Simulation summary

compound  space group  theory  σ_abs/V for a small spherical nanoparticle in water at λ = 400–700 nm [μm²/μm³]  σ_abs/V for a small spherical nanoparticle in water at λ = 700–1350 nm [μm²/μm³]
Ca2Ag5Zn4  Immm, No. 71  r2SCAN  23  3.4
LuCo3B2  P6/mmm  r2SCAN  16  4.7
Ta5Al3  C2/m, No. 12  r2SCAN  12  4.9
Ba3Ta2N5F2  I4/mmm, No. 139  r2SCAN  6.9  2.3
ScNi2B4  Immm  r2SCAN  15  4.7
MgPd4In  Cmmm, No. 65  r2SCAN  26  5.4
K2Au3  Immm, No. 71  r2SCAN  22  10
Pd2Cu  P63/mmc  r2SCAN  17  4.3
MgNiIn  Fddd, No. 70  r2SCAN  14  5.3
CeFe3B2  Cmmm, No. 65  r2SCAN  14  4.2
Ba2Rh3InSn4  P-4m2, No. 115  r2SCAN  26  7.0
CaAuIn4  Pmma  r2SCAN  11  3.0